ordered Hf0.25Ti1.75ZnN (space group C2/m, #12), small pair separation by OFR2 => density of states within about 0.4 eV of the Fermi level 0.508 states/eV per atom
Sc3AlO (space group Pm-3m, #221), Ge-for-Al substitution, 1-in-8 replacement by HISS => density of states within about 0.4 eV of the Fermi level 0.597 states/eV per atom
ordered Ta0.5Nb0.5W3 (space group P4/mmm, #123), neutral missing Nb atom, 32 atoms per supercell by r2SCAN+SOC => density of states within about 0.4 eV of the Fermi level 0.483 states/eV per atom
CoNi2Sn4 (space group R-3m, #166), Al-for-Ni substitution, 12.5% Al doping by r2SCAN meta-GGA => density of states within about 0.4 eV of the Fermi level 0.501 states/eV per atom